Computed values

formula	space group	functional	result
Zr3Ag	P63/mmc	r2SCAN+rVV10	theoretical density 7.47 g cm⁻³; energy of cohesion 5.18 eV per atom; electronic DOS g(EF) 0.984 per eV per atom
WUO6	P2_1/c, monoclinic	r2SCAN+U	atomic volume 16.5 Å3/atom
Cs2CaSnCl6	P4	r2SCAN+rVV10	atomic volume 32.3 Å3/atom
SnGe2O6	Pbcn	HSE06	atomic volume 9.9 Å3/atom